DFT results

low-density amorphous InGaZnO4 (5.24 g/cm³), O atom (bonded to 1 In, 2 Ga and 1 Zn at 1.87 to 2.37 Å), pristine, quenched model 6 | r2SCAN meta-GGA (remark: such values missed their lab check; a learned potential made the glass; the sign means little, as η is near 1) | oxygen-17 quadrupolar coupling C_Q: 2.71 MHz | asymmetry ηQ of the quadrupole coupling tensor: 0.97
amorphous Ga2O3 (a-Ga2O3), O atom (bonded to 3 Ga; 2.69 Å from the defect) at an O vacancy (charge 0; the missing O was bonded to 3 Ga; nearest metals Ga at 1.6 Å, Ga at 1.6 Å, Ga at 1.9 Å, Ga at 3.4 Å and Ga at 3.5 Å) | LAK on r2SCAN geometries (remark: such values missed their lab check; a learned potential made the glass) | oxygen-17 quadrupolar coupling C_Q: 6.31 MHz